Relaxed structures from a DFT study of Ga on Mg's site next to N on O's site in MgO (Fm-3m)

They can include metastable forms, forms that only their symmetry keeps from distorting, and reference structures, such as a clean host or a free molecule. Many lattices were held, and may come from another functional. Learned potentials proposed many of the starting structures, and made any amorphous part.

A supercell with the defect (1 Ga, 79 Mg, 1 N and 79 O atoms, charge -1, net moment 1 μB), relaxed in HSE06:
160
Lattice="4.2038 8.4076 -8.4076 8.4076 8.4076 4.2038 8.4076 -8.4076 4.2038" pbc="T T T"
Mg 4.199 6.312 -6.312
O 6.306 6.309 -6.308
Mg 6.311 8.408 -6.34
O 8.412 8.408 -6.194
O 8.408 2.105 -4.207
Mg 10.5 2.11 -4.202
O 12.584 2.117 -4.205
Mg 4.203 4.208 -4.208
O 6.305 4.214 -4.213
Mg 8.405 4.205 -4.203
O 10.504 4.202 -4.196
O 4.199 6.308 -4.206
Mg 6.305 6.314 -4.209
O 8.405 6.298 -4.189
Mg 10.508 6.304 -4.2
O 12.613 6.303 -4.198
O 6.292 8.408 -4.195
Mg 8.407 8.408 -4.175
O 10.521 8.408 -4.185
Mg 12.612 8.408 -4.2
O 8.405 10.517 -4.189
Mg 10.508 10.512 -4.201
O 12.613 10.512 -4.198
O 10.504 12.613 -4.196
O 12.584 14.698 -4.205
Mg 6.32 0 -2.103
O 8.426 0 -2.123
Mg 10.496 0 -2.092
O 12.581 0 -2.085
O 2.105 2.1 -2.102
Mg 4.214 2.105 -2.105
O 6.31 2.133 -2.132
Mg 8.402 2.103 -2.099
O 10.504 2.105 -2.1
Mg 12.607 2.095 -2.108
O 14.714 2.099 -2.104
O 4.202 4.22 -2.114
Mg 6.305 4.209 -2.105
O 8.41 4.209 -2.101
Mg 10.508 4.203 -2.099
O 12.61 4.199 -2.102
Mg 14.715 4.197 -2.108
O 16.813 4.217 -2.093
O 6.303 6.311 -2.102
Mg 8.408 6.303 -2.099
O 10.51 6.305 -2.1
Mg 12.612 6.298 -2.105
O 14.714 6.305 -2.105
Mg 16.813 6.305 -2.099
O 8.404 8.408 -2.097
Mg 10.511 8.408 -2.101
O 12.616 8.408 -2.106
Mg 14.717 8.408 -2.104
Mg 8.408 10.512 -2.099
O 10.51 10.51 -2.1
Mg 12.612 10.517 -2.104
O 14.714 10.511 -2.105
Mg 16.813 10.51 -2.099
Mg 10.508 12.612 -2.099
O 12.61 12.616 -2.102
Mg 14.715 12.618 -2.108
O 16.813 12.598 -2.093
Mg 6.321 -2.104 0
O 8.429 -2.128 0.002
Mg 10.504 -2.104 0.001
O 1.904 0 -0.001
Ga 4.395 -0.001 0
N 6.293 0 0
Mg 8.375 0 0.003
O 10.499 0 0.007
Mg 12.605 0 -0.005
Mg 2.109 2.068 -0.001
Mg 6.321 2.104 0
O 8.429 2.128 0.002
Mg 10.504 2.104 0.001
O 12.607 2.1 -0.002
Mg 14.713 2.094 -0.005
O 4.209 2.214 0
Mg 4.204 4.233 0
O 6.318 4.224 0
Mg 8.412 4.21 0.003
O 10.512 4.21 0.001
Mg 12.611 4.199 -0.004
O 14.712 4.193 -0.009
Mg 16.813 4.202 0.001
Mg 6.31 6.309 -0.001
O 8.41 6.308 -0.001
Mg 10.514 6.311 0.003
O 12.612 6.294 -0.016
Mg 14.713 6.301 -0.004
O 16.815 6.303 -0.003
Mg 18.908 6.298 0.002
Mg 8.41 8.408 0.002
O 10.503 8.408 -0.01
Mg 12.615 8.408 -0.03
O 14.727 8.408 -0.018
Mg 16.815 8.408 -0.001
O 18.902 8.408 -0.005
Mg 20.954 8.408 0
Mg 10.514 10.505 0.003
O 12.612 10.521 -0.016
Mg 14.713 10.514 -0.003
O 10.512 12.605 0.001
O 12.618 8.407 1.989
Mg 6.305 -4.207 2.103
O 8.411 -4.211 2.103
Mg 10.511 -4.208 2.106
Mg 4.212 -2.105 2.104
O 6.31 -2.133 2.132
Mg 8.404 -2.104 2.103
O 10.511 -2.103 2.105
Mg 12.609 -2.099 2.096
Mg 6.32 0 2.104
O 8.428 0 2.13
Mg 10.503 0 2.102
O 12.605 0 2.102
Mg 14.707 0 2.1
Mg 4.212 2.104 2.104
O 6.31 2.133 2.132
Mg 8.404 2.104 2.103
O 10.51 2.103 2.105
Mg 12.608 2.099 2.096
O 14.711 2.096 2.102
Mg 6.304 4.207 2.103
O 8.411 4.211 2.103
Mg 10.511 4.208 2.106
O 12.61 4.188 2.09
Mg 14.713 4.199 2.099
O 16.817 4.199 2.102
O 6.3 6.308 2.099
Mg 8.406 6.312 2.107
O 10.513 6.307 2.101
Mg 12.621 6.302 2.098
O 14.718 6.275 2.072
Mg 16.81 6.305 2.105
O 18.912 6.302 2.103
O 8.381 8.408 2.081
Mg 10.518 8.408 2.134
Mg 8.406 -4.209 4.203
O 10.501 -4.197 4.204
Mg 10.504 -2.102 4.203
O 12.61 -2.095 4.203
O 10.512 0 4.209
Mg 12.608 0 4.201
O 14.707 0 4.196
Mg 10.504 2.102 4.203
O 12.61 2.095 4.202
Mg 14.717 2.099 4.203
O 16.818 2.099 4.203
Mg 8.406 4.209 4.204
O 10.501 4.197 4.204
Mg 12.612 4.175 4.203
O 14.725 4.184 4.204
Mg 16.82 4.198 4.207
O 12.617 6.195 4.203
Mg 10.516 6.339 4.203
O 12.612 0 6.3
Mg 14.706 0 6.296
O 14.708 2.1 6.303
Mg 16.814 2.095 6.311
